Mn3Pd4In (I4/mmm, No. 139), at 8 GPa by PBEsol (remark: not the ground state; doubtful) => lattice parameter c 14.13 Å
MgAgHg2Te4 (Ama2, No. 40) by PET-MAD-S 1.6 (machine-learned potential) (remark: without LO-TO splitting) => highest Γ-point phonon frequency 251 cm^-1
TiNbAl6 (Cmme), at 2 GPa by r2SCAN => longest Al bond length in the first coordination shell 2.868 Å, volume strain ε_V -1.526 %
Ba2CoCuN (P4/mmm, No. 123) by r2SCAN => cell volume per atom 22.9 Å^3/atom
NbWRuCo5 (Pmm2) by MACE-MPA-0 (machine-learned potential) (remark: without LO-TO splitting) => highest Γ-point phonon frequency 240 cm^-1
Co3Zn2B2 (Cmmm, No. 65), spins ferromagnetic by PBEsol => cell length a 2.952 Å, length of lattice vector b 16.75 Å, lattice parameter c 2.708 Å, crystallographic density D_x 8.165 g/cm^3, average nearest-neighbour interatomic distance 2.097 Å
NaGaCl3Br (Cm, No. 8), -2.4% uniaxial strain along [010] by evGW0@r2SCAN => calculated E_g (direct) 7.382 eV
MoFeIr2 (Pmmm, No. 47) by rSCAN (remark: not the ground state; doubtful: it includes the strain energy of another functional's geometry) => formation energy -0.24 eV atom⁻¹
MgCd2ZnTe4 (R3m), R3m order with 30% unlike pairs by GAM (remark: doubtful: it includes the strain energy of another functional's geometry) => formation energy -0.35 eV atom⁻¹
MgCd4S4Te (R3m, No. 160), +2.4% uniaxial strain along [0001] by HISS => calculated band gap 1.03 eV
C8H20Cu2I2N4S4 (P-1, No. 2), +1.5% biaxial strain in the (010) plane by HSE06+D3 => calculated band gap 3.30 eV
CsCuGeF6 (P312, No. 149) by PET-MAD-S 1.6 (machine-learned potential) => G_H 5.29 GPa, Young's modulus (Voigt–Reuss–Hill average) 15.01 GPa, C11 44.03 GPa, C12 37.56 GPa, C13 21.06 GPa, C33 39.11 GPa
Fe8Li3ZnGe4 (I4/mmm, No. 139) by GAM => total magnetic moment per atom 1.32 μB/atom
AgSbH6 (P4/mmm, No. 123), P4/mmm order with 33% unlike pairs by HSE06 => DOS near E_F (about ±0.4 eV) 0.117 states/eV per atom
CdCu2O3 (Cmmm, No. 65) by HISS => DOS near E_F (about ±0.2 eV) 0.226 states/eV per atom
Nb2VCr (P4/mmm) by vdW-DF3-opt1 => calculated band gap 0.00 eV
Pd7Au2 (P-31m, No. 162) by PBEsol+SOC => DOS near E_F (about ±0.2 eV) 1.537 states/eV per atom
Ba2Ag2ZnO2Se2 (I4/mmm, No. 139) by PBEsol => formation energy -1.44 eV atom⁻¹
6R-TaSe2, +0.5% biaxial strain in the (0001) plane by BEEF-vdW => DOS near E_F (about ±0.2 eV) 0.637 states/eV per atom
Ga3B5N5P3 (P3m1, No. 156) by rev-vdW-DF2 => cell volume per atom 11.1 Å^3/atom
Mg2ScSbO6 (R3, No. 146) by PBEsol => C13 101.8 GPa, C33 266.7 GPa, C44 97.10 GPa, Hill-averaged Poisson ratio 0.266, longitudinal wave velocity of the polycrystalline aggregate 7.851 km/s, shear sound speed (polycrystalline) 4.430 km/s
α-Li3N, -1% biaxial strain in the (0001) plane by AM05 (remark: doubtful) => mean high-frequency relative permittivity 5.939, long-wavelength refractive index n_∞ averaged over polarisation directions 2.437; vs observed: unstrained Li3N (P6/mmm): refractive index 2.12 (at 589 nm, only one index listed)
Hf3TiTa4Si4 (Amm2, No. 38) by HSEsol => DOS near E_F (about ±0.4 eV) 0.360 states/eV per atom
defect chalcopyrite CdAl2S4 by PBEsol+D3 => conduction-band effective mass 0.26 m_0
Li5PS4Cl2 (Amm2, No. 38), -1.5% uniaxial strain along [010] by HSE06@PBE => calculated band gap 3.73 eV
La3ZnO (Pm-3m, No. 221) by r2SCAN => DOS near E_F (about ±0.2 eV) 0.664 states/eV per atom
SrAu4As4 (I4/m, No. 87) by r2SCAN => cell volume per atom 23.1 Å^3/atom
GeSe2 (I-42d), -1.5% biaxial strain in the (110) plane by PBEsol => cell volume per atom 26.5 Å^3/atom
Ti2FeN (R-3m) by LDA => DOS near E_F (about ±0.2 eV) 0.588 states/eV per atom, average Fermi velocity 2.730 10⁵ m/s, spin polarization around the Fermi energy 11.59 %, largest atomic spin magnetic moment 0.258 μ_B
C38H52N2Te2 (P-1, No. 2) by r2SCAN+D3(BJ) => cell volume per atom 8.9 Å^3/atom
Hf2ZrTiSe8 (P2), +0.8% biaxial strain in the (100) plane by r2SCAN+D3(BJ) => cell volume per atom 24.7 Å^3/atom
CePtPO (P4/nmm, No. 129), at 4 GPa by r2SCAN => calculated band gap 0.00 eV